With PW6B95-D3(BJ)//ωB97X-D3(BJ), we obtain for the gas-phase silylation Si(CH3)3(N(CH3)2) + Si2H6 → CH3N(CH3)Si(CH3)2SiH3 + SiH3CH3 (remark: not checked against measurements) a ΔHr(T = 298 K) of 8.6 kJ/mol.

With ωB97M-V//ωB97X-D3(BJ), we obtain for the ligand-exchange pathway from InF3 + SiH2Cl2 to InClF2 + SiH2ClF in the gas phase (remark: not checked against measurements) a ΔHr(T = 298 K) of -105.3 kJ/mol, a Gibbs free energy of reaction at 100 °C and 1 bar of -109.7 kJ/mol, a Gibbs free energy of reaction at 200 °C and 1 bar of -110.7 kJ/mol, a Gibbs free energy of reaction at 300 °C and 1 bar of -111.8 kJ/mol and a Gibbs free energy of reaction at 400 °C and 1 bar of -112.7 kJ/mol.

With ωB97M(2)//PBE0-D3(BJ), we obtain for the gas-phase reaction SeH(NEtMe) → SeH2 + MeN=CHMe (remark: not checked against measurements) a 298 K reaction enthalpy of 4.7 kJ/mol.

With r2SCAN-D4//PBE0-D3(BJ), we obtain for the gas-phase reaction cyclo[C(CH(CH3)2)CH2CH2CH(CH3)CH2CH] → cyclo[C(C(CH2)(CH3))CH2CH2CH(CH3)CH2CH] + H2 (remark: not checked against measurements) a ΔHr(T = 298 K) of 105.2 kJ/mol.

With r2SCAN-D4//PBE0-D3(BJ), we obtain for the gas-phase reaction SnMe3(NHMe) → SnHMe3 + HN=CH2 (remark: not checked against measurements) a 298 K reaction enthalpy of 108.6 kJ/mol.

With r2SCAN-D4//PBE0-D3(BJ), we obtain for the gas-phase reaction PH2(tBu) → PH + isobutane (remark: not checked against measurements) a 298 K reaction enthalpy of 187.4 kJ/mol.

Calculations on the gas-phase reaction BCl2(OiPr) → BHCl2 + Me2CO with ωB97M-V//PBE0-D3(BJ) (remark: not checked against measurements) yield a 298 K reaction enthalpy of 188.7 kJ/mol, a free energy change ΔG for the reaction at 298 K, 1 bar of 136 kJ/mol, a free energy change ΔG for the reaction at 500 K, 1 bar of 100 kJ/mol and a free energy change ΔG for the reaction at 700 K, 1 bar of 65 kJ/mol.

With ωB97M(2)//PBE0-D3(BJ), we obtain for the gas-phase reaction Al(C2H5)2(dmap) → Al(CH3NCH2CH(CH3)O)(C2H5)2 + CH3 (dmap: 1-dimethylamino-2-propoxide) (remark: not checked against measurements) a ΔHr(T = 298 K) of 334.5 kJ/mol.

With r2SCAN-D4//PBE0-D3(BJ), we obtain for the gas-phase reaction Al(acac)Cl2 → Al(CH3)Cl2 + CH3C(O)CHCO (acac: acetylacetonate) (remark: not checked against measurements) a ΔHr(T = 298 K) of 360.8 kJ/mol.

With ωB97M(2)//PBE0-D3(BJ), we obtain for the gas-phase reaction BMe2(OiPr) → BHMe2 + Me2CO (remark: not checked against measurements) a 298 K reaction enthalpy of 194.5 kJ/mol.

Calculations on the gas-phase reaction Mo(NEtMe)5 → MoH(NEtMe)4 + MeN=CHMe with r2SCAN-D4//PBE0-D3(BJ) (remark: not checked against measurements) yield a 298 K reaction enthalpy of 103.4 kJ/mol.

With PBE0-D3(BJ)//ωB97X-D3(BJ), we obtain for the gas-phase abstraction SiH3N(CH3)2 + O → SiH2N(CH3)2 + OH a ΔHr(T = 298 K) of -70.6 kJ/mol.

With RPBE//PBE0-D3(BJ), we obtain for the gas-phase reaction Al(CH2CHCH2)(CH3)2 → Al(CH3)2 + CH2CHCH2 (remark: not checked against measurements) a ΔHr(T = 298 K) of 234.7 kJ/mol.

Calculations on the gas-phase reaction Cu(Me-amd) → CuH + CH3NC(CH3)NCH2 (Me-amd: N,N'-dimethylacetamidinate) with ωB97M-V//PBE0-D3(BJ) (remark: not checked against measurements) yield a ΔHr(T = 298 K) of 157.6 kJ/mol.

Calculations on the reaction MoCl5(g) + SiH4(g) → Mo(SiH3)Cl4(g) + HCl(g) with r2SCAN-D4//ωB97X-D3(BJ) (remark: not checked against measurements) yield a ΔHr(T = 298 K) of 52.4 kJ/mol.

Calculations on the gas-phase reaction AsH3 + NH3 → AsH2(NH2) + H2 with ωB97M(2)//PBE0-D3(BJ) (remark: not checked against measurements) yield a 298 K reaction enthalpy of 54.6 kJ/mol.